r2SCAN gives ν-dysprosium borate (remark: 4f levels left out) a hull distance of 23 meV/atom and a volumetric mass density of 6.66 g/cm³. When it is measured, the density is 7.113 g/cm³ (χ-DyBO3 (triclinic), polymorph made under high pressure).

r2SCAN predicts that Sr4ZrN4 (P-1) has a hull distance of 0.0 meV/atom, a cohesive energy per atom of 4.69 eV/atom and a volumetric mass density of 4.65 g/cm³.